{"formula": "MgAl₂O₄ (magnesium aluminium oxide)", "sg": "I4₁/amd, #141", "case": "As replacing Mg (AsMg), 1 of 4 replaced", "xc": "HLE17", "net spin magnetisation per cell [μ_B]": 1.002, "maximum site-projected spin moment [μ_B]": 0.470}
{"formula": "CsLi₂YBr₆", "sg": "P1, #1", "case": "Cd replacing Li (CdLi) (site 2 of 2), 1 of 6 replaced", "xc": "LDA", "net spin magnetisation per cell [μ_B]": 1, "maximum site-projected spin moment [μ_B]": 0.519}
{"formula": "CdRhF6", "sg": "R-3", "case": "neutral F vacancy, 32-atom cell", "xc": "r²SCAN+D3(BJ)", "net spin magnetisation per cell [μ_B]": 3, "maximum site-projected spin moment [μ_B]": 0.602}
{"formula": "hexagonal InGaO₃", "sg": "P6₃/mmc, #194", "case": "Co replacing Ga (CoGa), 1 of 8 replaced", "xc": "r²SCAN+rVV10", "net spin magnetisation per cell [μ_B]": 4, "maximum site-projected spin moment [μ_B]": 2.958}
{"formula": "YVO4", "sg": "C2/c", "case": "Ta substituting for Y, 1 in 4", "xc": "GGA-PBEsol", "remark": "doubtful: it relaxed to a cell whose proportions differ from the given one's by over 8%", "net spin magnetisation per cell [μ_B]": 1.999, "maximum site-projected spin moment [μ_B]": 0.671}
{"formula": "CsCdN3O6", "sg": "R3", "case": "neutral H interstitial, 33-atom cell", "xc": "OFR2", "net spin magnetisation per cell [μ_B]": 1, "maximum site-projected spin moment [μ_B]": 0.444}
{"formula": "Ga₄Se₃S", "sg": "C2/m, #12", "case": "P replacing S (PS), 1 of 4 replaced", "xc": "rVV10", "remark": "doubtful: it relaxed to a cell whose proportions differ from the given one's by over 8%", "net spin magnetisation per cell [μ_B]": 0.545, "maximum site-projected spin moment [μ_B]": 0.103}
{"formula": "LiC₂HO₂", "sg": "P-1, #2", "case": "As replacing O (AsO) (site 2 of 2), 1 of 16 replaced", "xc": "r²SCAN", "net spin magnetisation per cell [μ_B]": 1, "maximum site-projected spin moment [μ_B]": 0.248}